First-principles data

RuTi2 (space group Cmcm, orthorhombic), V_Ru^0, 36-atom cell by HISS => density of states within about 0.4 eV of the Fermi energy 0.511 states/eV per atom
AsAuC2Mn4 (space group P-6m2, hexagonal), V_Mn^0 (site 2 of 2), 32-atom cell, from the pure elements by SevenNet-0 (machine-learned potential) => ΔEf 1.36 eV
SO3 (sulfuric anhydride) (space group P2_1/c, monoclinic), P_O (site 2 of 3), 1 in 24 by vdW-DF-cx => M_tot per cell 1 Bohr magnetons, maximum spin magnetic moment on a single atom 0.775 Bohr magnetons
HgZn4S3Se2 (space group Imm2), neutral Se-on-S antisite (site 3 of 3), 30-atom cell, from the pure elements by GGA-PBEsol => ΔEf 0.22 eV
CN3Nb3W (11-20) (space group P3m1, trigonal), 4.4 Å film by HSE12s => density of states within about 0.2 eV of the Fermi energy 0.568 states/eV per atom
Hf2NbSiC4 (space group Pmc21), neutral Si vacancy, 32-atom cell by DFT-LDA => density of states within about 0.4 eV of the Fermi energy 0.231 states/eV per atom
Co2Ni2Pt, (001)-oriented film, about 8 Å thick ({110} on the underlying tetragonal axes), with Mn for the outermost Co by PBEsol+DMFT => largest persistent d-electron local moment in the paramagnet 4.050 Bohr magnetons, largest unscreened (instantaneous) d-shell local moment 4.123 Bohr magnetons
ordered AgIn0.5Ga0.5SeTe (100) (space group C2, monoclinic), 6.2 Å film by r²SCAN (remark: doubtful: the cells may differ in a second way, such as a distortion that only some of them made, so their differences needn't come from the stated change) => surface energy 0.50 J/m²
Cu5Ni2Pt (100) (space group I4/mmm, tetragonal), 9.0 Å film by BEEF-vdW => vacuum work function 5.10 eV
SnGe5 (space group P63mc), Bi substituting for Ge (site 4 of 5), 1 in 40 by WC (remark: doubtful) => M_tot per cell 0.001 Bohr magnetons, maximum spin magnetic moment on a single atom 0.000 Bohr magnetons
Ir4Ni5 (110) (space group I4/mmm, tetragonal), 16.5 Å film by HSE03 => vacuum work function 5.21 eV
KN2Ta (space group I-42d, tetragonal), C_N, 1 in 16 by GGA-PBEsol => M_tot per cell 1 Bohr magnetons, maximum spin magnetic moment on a single atom 0.365 Bohr magnetons
NbS (niobium(II) sulfide) (space group P3m1, trigonal) by vdW-DF3-opt2 => density of states within about 0.4 eV of the Fermi energy 0.608 states/eV per atom
CoCu2 (11-20) (space group P-6m2, hexagonal), 3.7 Å film by GGA-PBEsol => net magnetic moment μ 0.61 μB/atom
Cd2HgSeTe2 (space group Cmc2_1, orthorhombic), Cl_Se, 1 in 6 by GGA-PBEsol (remark: doubtful: it relaxed to a cell whose proportions differ from the given one's by over 8%) => substitution energy 0.04 eV
In5Ti2 (space group P4/mbm, tetragonal), Nb_In (site 2 of 2), 5% Nb by r2SCAN+SOC => density of states within about 0.4 eV of the Fermi energy 0.667 states/eV per atom
Ag5Al2 (0001) (space group R-3m, rhombohedral), 15.8 Å film by GGA-PBEsol => density of states within about 0.2 eV of the Fermi energy 0.289 states/eV per atom
cubic perovskite strontium ferrate(IV) (space group Pm-3m, cubic), Mn_Fe, 1 in 8 by r²SCAN => density of states within about 0.4 eV of the Fermi energy 0.138 states/eV per atom, near-EF spin polarization 22.71 %, M_tot per cell 30.72 Bohr magnetons, maximum spin magnetic moment on a single atom 3.419 Bohr magnetons
Ba2CuNPd (space group P4/mmm, tetragonal), C_N, 1 in 6 by r²SCAN => density of states within about 0.4 eV of the Fermi energy 0.286 states/eV per atom
In2GaAl2Sb5 (space group I-4m2) by PBEsol+D3 => me* 0.03 m0
GaGeSbSe (space group P3m1, trigonal), 2D sheet, 2 layers by rVV10 => calculated Eg^dir 0.269 eV
skutterudite NdRu4Sb12 by GGA-PBEsol => density of states within about 0.4 eV of the Fermi energy 0.816 states/eV per atom, near-EF spin polarization 31.39 %, maximum spin magnetic moment on a single atom 3.165 Bohr magnetons
ordered In0.4Al0.6As0.8Sb0.2 (space group I-4m2, tetragonal) by r²SCAN => lattice parameter along the a axis 4.203 Å, c-axis lattice parameter 29.74 Å
Hg5SSeTe3 (space group Cm), neutral Hg vacancy (next to 4 Te), 30-atom cell by vdW-DF-C09 (remark: doubtful) => M_tot per cell 0.001 Bohr magnetons
Ca6SnZn5 (space group Immm, orthorhombic), C_i^0, 24-atom cell by DFT-LDA => density of states within about 0.4 eV of the Fermi energy 0.525 states/eV per atom
Al2InPd8 (space group P-1, triclinic) by GGA-PBEsol => density of states within about 0.4 eV of the Fermi energy 0.417 states/eV per atom
BaSr3Mg2Si4O14 (space group Cm) by GGA-PBEsol => calculated energy gap 4.52 eV
AgAl2Cu2 (101) (space group P4/mbm, tetragonal), 10.3 Å film by r2SCAN+rVV10+SOC => calculated energy gap 0.00 eV
TiSn3S8 (space group P2/m), sheet, 1 layer by r2SCAN+D3(BJ) => conduction band minimum below the vacuum level 5.95 eV
LaNPRh (100) (space group P4/nmm, tetragonal), 7.8 Å film by HSE (remark: doubtful: it includes the strain energy of another functional's geometry) => surface energy 1.45 J/m²
Ga7Te10 (space group R32, rhombohedral) by DFT-LDA => calculated largest energy gap near the Fermi level 0.801 eV, calculated E_gap (HOMO-LUMO) 0.801 eV
Cs3H6Ir (110) (space group Fm-3m, cubic), 6.3 Å film by HSE => conduction band minimum below the vacuum level 1.04 eV